Calculated properties

At the PBEsol level, HfMo$_3$C$_2$N$_2$ [C2/m, monoclinic] shows an energy of formation of -0.52 eV/atom.
At the PBEsol level, ZrPt$_4$Au$_4$ [I4/mmm, tetragonal] shows an energy of formation of -0.34 eV/atom.
At the vdW-DF3-opt1 level, Nb$_2$WSi$_3$C$_6$ [P3m1, trigonal] shows an energy of formation of 0.03 eV/atom.
According to PBEsol, Ca$_3$Zn$_2$Ga [P$\bar{3}$m1, trigonal] has an energy of formation of -0.30 eV/atom.
According to BLYP, MgGeTl$_2$In$_2$O$_8$ [Cm, monoclinic] (remark: doubtful: it includes the strain energy of another functional's geometry) has an energy of formation of -1.31 eV/atom.
At the PBEsol level, BaMgLaTaO$_6$ [F$\bar{4}$3m, cubic] shows an energy of formation of -3.12 eV/atom.
At the PET-OMat-S (machine-learned potential) level, ordered MgHf$_{0.5}$Zr$_{0.5}$RhGa [P$\bar{4}$m2, tetragonal] shows an energy of formation of -0.50 eV/atom.
According to PET-OMat-S (machine-learned potential), Zr4CuNi [I422] has an energy of formation of -0.22 eV/atom.